{"formula": "Sn3AuBa", "sg": "#107", "xc": "r2SCAN", "ρ(300 K) [micro-ohm cm]": 20.2}
{"formula": "KHCl2", "sg": "#140", "xc": "r2SCAN+rVV10", "net magnetization [μB/atom]": 0.00}